Calculated properties

At the transition-state theory on HSE06-D3(BJ)//r2SCAN+rVV10 level, the reaction Ru(dmbd)(CO)3 → Ru(dmbd)(CO)2* + CO (Ru(dmbd)(CO)3 = tricarbonyl(2,3-dimethylbutadiene)ruthenium) at a full inhibitor layer of (dimethylamino)trimethylsilane (bound by SiMe3(NMe2) + H* → SiC3H9* + C2H7N; 2.8 per nm²), less one molecule per cell, on a-SiO2 with a surface OH coverage of 4.1 per nm² (in-plane cell area 1.45 nm², pressure of the gas 10 Pa) (remark: not checked against measurements; a spectator ligand has slipped on or left its metal; from a constrained structure, not a true saddle; one patch of a glass that a learned potential made; the constraint may raise the top; the slab has a lower form; the true top may be higher; with estimated vibrations) shows a log10(r_net / s⁻¹) per site at 150 °C, competing reactions neglected of -30.3, a log10(r_net / s⁻¹) per site at 250 °C, competing reactions neglected of -25.2 and a log10(r_net / s⁻¹) per site at 350 °C, competing reactions neglected of -21.7.